Simulation summary

[r2SCAN meta-GGA] CaAl2Sb2O7 (R32): K0 = 68 GPa